Compound	Space group	Case	Method	Remark	Result
sphalerite-structure AlN:Sc (45.8 at.% of cations)	-	stress-free, one quasi-random Al26Sc22N48 cell	r²SCAN+rVV10	not checked against measurements	energy relative to the wurtzite phase 129.2 meV per formula unit
monoclinic gallium sesquioxide	-	hydrogen–iron defect pair (Hᵢ–Fe(Ga)), charge +1, spin 5/2, on the Ga site with 6 O at a mean 2.00 Å, about Cs symmetry, nucleus: O with 3 Ga at 1.87 to 2.10 Å and 1 Fe at 1.97 Å, 1.97 Å from the atom with the most spin	DD-PBE0 on HSE06 geometries	-	isotropic ¹⁷O hyperfine coupling a -11.7 MHz; axial ¹⁷O hyperfine coupling b (A∥ = a + 2b) -3.49 MHz; quadrupole coupling eQVzz/h of ¹⁷O -2.45 MHz; net spin on the atom (in its Voronoi cell) 0.123 electrons
complex of RuClF₄ with AlCl₂F formed when RuF₅ and AlCl₃ exchange ligands in the gas phase	-	quartet	PBE0-D3(BJ)//ωB97X-D3(BJ)	not checked against measurements; spin-contaminated	enthalpy at 298 K relative to the separated reactants -259.8 kJ/mol
in-plane V_Se–V_Se divacancy in free-standing monolayer 1T-HfSe₂	-	-	r²SCAN+rVV10	depends on the cell's size; not checked against measurements	binding energy (positive if they attract) (between neutral defects) -0.29 eV
GaN (wurtzite), Sc content 50% of cation sites	-	(0001) film at -3% biaxial strain, one quasi-random Ga24Sc24N48 cell	r²SCAN+rVV10	-	mean Born effective charge of Ga (perpendicular to c) 2.72 e; mean Born effective charge of Ga (along c) 2.83 e; mean Born effective charge of Sc (perpendicular to c) 3.08 e; mean Born effective charge of Sc (along c) 3.20 e; mean Born effective charge of N (perpendicular to c) -2.90 e; mean Born effective charge of N (along c) -3.01 e
the gas-phase abstraction WF6 + CH3 → WF5 + CH3F	-	-	ωB97X-D3(BJ)	-	W-F distance (reacting bond in the first reactant) 1.84 Å; W-F Mayer bond order (reacting bond in the first reactant) 1.09; Hirshfeld charge on the W in the first reactant 0.99 e
elemental silicon (Si)	#227	antimony at a substitutional silicon site at the extrinsic stacking fault on the (111) plane, charge +1	r²SCAN (VASP)	not checked against measurements	segregation energy (on the site nearest the fault plane, negative if bound) -0.002 eV; segregation energy (on the lowest site near the fault, negative if bound) -0.054 eV
amorphous In-Ga-Zn oxide (In:Ga:Zn = 2:2:1)	-	Zn atom (bonded to 4 O; 3.82 Å from the defect) at interstitial H (charge -1; as a hydroxyl; nearest metals Zn at 2.2 Å, In at 2.5 Å, In at 2.6 Å, Ga at 2.7 Å and Zn at 2.7 Å)	DFT (r2SCAN)	not checked against measurements; a learned potential made the glass; metals trap two of the electrons, and in HSE06 such forms are almost never as stable as charge +1; includes a lasting rearrangement of the glass; without the cell's charged background, about 0.2 eV higher per unit of positive charge; with the core hole its sign may differ	initial-state Zn 1s binding-energy shift (relative to its element's mean in the defect-free film) -0.12 eV; initial-state Zn 1s binding-energy shift (relative to the same atom without the defect) -0.09 eV
amorphous InGaZnO_x (In/Ga/Zn molar ratio 1/4/1)	-	O atom (bonded to 1 In and 2 Ga; 3.21 Å from the defect) at an O vacancy (charge 0; the missing O was bonded to 1 In and 2 Ga; nearest metals Ga at 1.3 Å, Ga at 1.7 Å, In at 2.5 Å, Ga at 3.1 Å and Ga at 3.4 Å)	DFT (r2SCAN)	such values missed their lab check; a learned potential made the glass	quadrupole coupling C_Q of ¹⁷O 5.37 MHz; field-gradient asymmetry η 0.14
amorphous InGaZnO_x (In/Ga/Zn molar ratio 4/2/3)	-	O atom (bonded to 3 In and 1 Zn; 3.01 Å from the defect) at an O vacancy holding one H (charge -1; as H on metal; the missing O was bonded to 1 In, 1 Ga and 2 Zn; nearest metals In at 1.4 Å, In at 2.1 Å, In at 2.1 Å, Zn at 3.0 Å and Ga at 3.4 Å)	LAK on r²SCAN geometries	such values missed their lab check; a learned potential made the glass; metals trap two of the electrons, and in HSE06 such forms are almost never as stable as charge +1	quadrupole coupling C_Q of ¹⁷O 1.84 MHz
gas-phase reaction SiCl3(OtBu) → SiCl3 + OtBu	-	-	PBE0-D3(BJ)	-	Si-O distance to the leaving ligand in the reactant 1.596 Å; total Wiberg-Mayer bond order to the leaving ligand 0.84; relaxed force constant of the bond that breaks 537 N/m; Bader charge on the leaving ligand in the reactant -0.79 e; electronic dissociation energy to unrelaxed fragments 486 kJ/mol
gaseous Al3(NMe2)3H6 in the saturated vapor over solid Al3(NMe2)3H6	-	molecular crystal, space group P21/c, 4 formula units per primitive cell	rev-vdW-DF2	this method missed its lab check on differences between like compounds; melting and decomposition are ignored; this method overstates metal-organics' vapor pressures, on average over tenfold; this functional's sublimation energies depend on the pseudopotentials	mole fraction (at the temperature where the vapor pressure is 1 Torr) 1
diamond-cubic Ge	Fd-3m	B on Ge's site, charge -1, no free-carrier scattering, 1e20 defects/cm³	PBEsol (partly with r²SCAN force constants) + T-matrix and Boltzmann transport	the same calculation in r2SCAN missed its lab check on dopants that give free carriers; from a small supercell, whose images affect the defect strongly; the host's gap nearly or wholly closes in this functional	mean phonon-defect scattering rate from the force-constant change alone (0.5 THz) 0.0031 ns⁻¹; mean phonon-defect scattering rate from the force-constant change alone (1 THz) 0.070 ns⁻¹; mean phonon-defect scattering rate from the force-constant change alone (1.5 THz) 1.0 ns⁻¹; mean phonon-defect scattering rate from the force-constant change alone (2 THz) 13 ns⁻¹; mean phonon-defect scattering rate from the force-constant change alone (3 THz) 47 ns⁻¹; mean phonon-defect scattering rate from the force-constant change alone (4 THz) 1.3 ns⁻¹
amorphous InGaZnO₄ quenched at 3 K/ps	-	O atom (bonded to 3 In at 2.07 to 2.18 Å), defect-free, quenched sample 2	HSE06 on r²SCAN geometries	such values missed their lab check; a learned potential made the glass	quadrupole coupling C_Q of ¹⁷O 5.56 MHz
gas-phase reaction In(dmae) → In + dmae	-	dmae: 2-dimethylaminoethoxo	PBE0-D3(BJ)	not checked against measurements; spin-orbit coupling is treated only roughly	bond dissociation enthalpy at 298 K 346.3 kJ/mol; reaction entropy at 298 K and 1 bar 135 J/(mol K)
reaction TiCpCl3* → TiCpCl2* + Cl* on Si-terminated C49-TiSi2(021) (axes a < c < b)	-	-	harmonic transition-state theory on RPBE//rev-vdW-DF2	the surface itself rearranges; DFT didn't follow the whole path	log10 of the backward rate constant in s⁻¹ (300 °C, per site at unit coverages) 0.6
amorphous InGaZnO_x (In/Ga/Zn molar ratio 1/1/2)	-	11 O atoms (those within 4 Å of the defect) at an O vacancy (charge +2; the missing O was bonded to 1 Ga and 2 Zn; nearest metals Zn at 1.9 Å, Zn at 2.1 Å, Ga at 2.6 Å, Ga at 3.1 Å and Zn at 3.2 Å)	DFT (r2SCAN)	not checked against measurements; a learned potential made the glass; without the cell's charged background, about 0.2 eV higher per unit of positive charge	mean initial-state O 1s binding-energy shift (relative to the same atoms without the defect) 0.28 eV
gaseous As(OH)⁺	-	doublet, cation of: hydroxoarsenic	ωB97X-D3(BJ)	-	Hirshfeld charge on the As atom 0.88 e; Hirshfeld charge on the hydroxo ligand 0.12 e; Hirshfeld spin population on the As atom 0.91; Hirshfeld spin population on the hydroxo ligand 0.09
[AsO₃(HO₂)]²⁻ anion in water	-	tetrahedral, singlet, ligand bound by 1 O, protonated at O; ligand, in any protonation state: peroxide	B3LYP-D4/C-PCM with 12 explicit outer waters	-	mean bond length from As to the ligand's O 1.837 Å; mean bond length from As to oxo 1.683 Å; number of hydrogen bonds donated to the outer waters 1; number of hydrogen bonds accepted from the outer waters 9
N vacancy near the SiO₂/Si₃N₄ interface	-	6.2 Å into the amorphous Si3N4 from interface 2, at a site bonded to 3 Si	DFT (r2SCAN)	one site in one model; the glass itself may hold the carrier; a nearby site is lower; a lower state of another sort isn't counted; includes a wider rearrangement of the stack; not converged with the cell's size; the same calculation in HSE06 missed its lab check	transition level above valence band of amorphous Si3N4 (+3/+1) 0.00 eV
amorphous HfO₂ surface with an OH density of 6.7 nm⁻²	-	reaction O-H* + Hf(NMe2)4 → O-Hf(NMe2)3* + HNMe2 (Hf(NMe2)4 = tetrakis(dimethylamido)hafnium) at a full inhibitor layer of 1,2,4-triazole (bound by triazole + OH* → C2H2N3* + H2O; 4.2 per nm²), less one molecule per cell,, 1.19 nm² cell	r²SCAN+rVV10	not checked against measurements; one patch of a glass that a learned potential made	reaction energy (from the separated reactants to the adsorbed products) -1.66 eV; reaction energy (from the separated reactants to the separated products) -1.41 eV
SiC (polytype 4H, P63mc) with 7.6×10²⁰ cm⁻³ of Te impurities at 1.56% occupancy of the Si sublattice	-	periodic array of neutral dopants, site beside 4 C (hexagonal), at the undoped r2SCAN lattice, site symmetry 3m, no spin-orbit coupling	HSE06 on r²SCAN geometries	not checked against measurements; another form is close in energy, and other methods may prefer it	calculated mean energy of the impurity band in the gap (above the valence band edge) 2.04 eV; calculated bottom of the impurity band in the gap (above the valence band edge) 1.77 eV; calculated top of the impurity band in the gap (above the valence band edge) 2.12 eV; filling of the impurity band in the gap 100 %; share on Te of the impurity band in the gap 34 %; share on Te's neighbors of the impurity band in the gap 33 %
free pair of neutral vanadium and gallium atoms	-	lowest electronic state found, relative to the separate atoms	scalar-relativistic MP2	not checked against measurements	interaction energy (0.6 Å apart) 640.5 eV; interaction energy (0.7 Å apart) 373.6 eV; interaction energy (0.8 Å apart) 232.1 eV; interaction energy (0.9 Å apart) 148.3 eV; interaction energy (1 Å apart) 94.42 eV; interaction energy (1.1 Å apart) 59.64 eV
reaction NiCp2(g) + 3 SiH2I2(g) → NiSi2(s) + SiI2(g) + 5 C2H2(g) + 2 H2(g) + 2 HI(g) + 2 I(g)	-	-	CCSD(T) with measured sublimation enthalpies and rev-vdW-DF2's formation energy of the solid	-	reaction enthalpy at 298 K 13.61 eV
amorphous In-Ga-Zn oxide (In:Ga:Zn = 2:1:2)	-	O atom (bonded to 2 Ga and 2 Zn; 3.29 Å from the defect) at interstitial H (charge -1; as a hydroxyl; nearest metals Zn at 2.5 Å, In at 2.6 Å, Ga at 2.6 Å, Zn at 2.6 Å and Zn at 2.7 Å)	DFT (r2SCAN)	not checked against measurements; a learned potential made the glass; it may ionize in a larger cell; metals trap two of the electrons, and in HSE06 such forms are almost never as stable as charge +1; without the cell's charged background, about 0.2 eV higher per unit of positive charge; with the core hole its sign may differ	initial-state O 1s binding-energy shift (relative to its element's mean in the defect-free film) 0.33 eV; initial-state O 1s binding-energy shift (relative to the same atom without the defect) 0.53 eV
gaseous Zn(NHtBu)	-	name: (tert-butylamido)zinc	ωB97M-V//ωB97X-D3(BJ)	not checked against measurements; the ion is at best metastable	adiabatic ionization energy 7.39 eV
zircon-type hafnium(IV) silicate	-	silicon vacancy, charge 0, spin 1, about C1 symmetry, nucleus: O with 1 Si at 1.64 Å and 2 Hf at 2.14 to 2.24 Å, 2.67 Å from the atom with the most spin	r²SCAN on HSE06 geometries	a lower, rearranged state exists; the state is in doubt; in a test radical the isotropic part was over 25% off the all-electron value	isotropic ¹⁷O hyperfine coupling a -3.22 MHz; axial ¹⁷O hyperfine coupling b (A∥ = a + 2b) -2.12 MHz
gas-phase reaction cyclo[CH(CH3)CH2CH2CH2CH2] → cyclo[CH(CH3)CH2CH2CHCH] + H2	-	-	optB88-vdW//PBE0-D3(BJ)	not checked against measurements	reaction enthalpy at 298 K 100.0 kJ/mol
N diffusion into the Mo(110) surface	-	1.8 N atoms/nm², from its most stable site on the surface to that up to 2.15 Å deep	rev-vdW-DF2	-	overall barrier (without zero-point energy) 1.97 eV; zero-point correction to the barrier -0.01 eV; rate prefactor (300 °C) 5.3e+12 s⁻¹
polar Pca2₁ phase of ZrO₂ with 3.12 cat.% Ca and compensating vacancies on 1.56% of O sites	-	clamped to the polar phase's (001) plane at -2% biaxial strain, in its own lowest orientation, one quasi-random Zr31CaO63 cell	DFT-LDA	not checked against measurements	energy relative to the polar Pca21 film -25.2 meV per formula unit
aluminium nitride (AlN)	-	vacancy–boron defect pair (V(Al)–B(Al)), charge 0, spin 3/2, about C1 symmetry, nucleus: N with 3 Al at 1.86 to 1.88 Å, 3.51 Å from the atom with the most spin	hybrid DFT (HSE06)	-	isotropic ¹⁴N hyperfine coupling a 10.4 MHz; axial ¹⁴N hyperfine coupling b (A∥ = a + 2b) 10.9 MHz; quadrupole coupling eQVzz/h of ¹⁴N 4.75 MHz; field-gradient asymmetry η 0.02; net spin on the atom (in its Voronoi cell) 0.717 electrons; net s spin on the atom (in its PAW sphere) 0.020 electrons
the first intermediate in the aqueous cleavage of the In-As bond of In(OH)2(H2O)-AsH2 (a cluster model of InAs) by HF	-	3 further explicit waters, etchant at 1 mol/L, a path on which the metal first binds the new group; at this point: with the bond whole and a new group other than water on the metal	ωB97M-V/SMD//B3LYP-D4	-	In-As Wiberg bond order (bond to the leaving group) 0.95; intrinsic atomic orbital charge on the central In 1.29 e; intrinsic atomic orbital charge on the leaving As -0.16 e; In-F Wiberg bond order (new bond) 0.18